DFT results

## RhPt2Zn [Cmmm], -1.5% biaxial strain in the (001) plane
HSE06 hybrid DFT results
remark: doubtful
strain energy: 6.759 meV/atom